Computed values

| formula | space group | theory | result | experimental value |
|---|---|---|---|---|
| N2 Na2 O5 | C2 | GGA-PBEsol | net spin moment 0.00 μ_B/atom | - |
| rock-salt ZrC | - | PBEsol, quasi-harmonic to first order | direction-averaged linear CTE at 300 K from PBEsol 5.6 ppm/K; mean linear CTE (300–1000 K, PBEsol) 6.7 ppm/K; PBEsol Grüneisen parameter γ at 300 K 1.58 | linear thermal expansion coefficient 6.7 10⁻⁶/K (fcc) |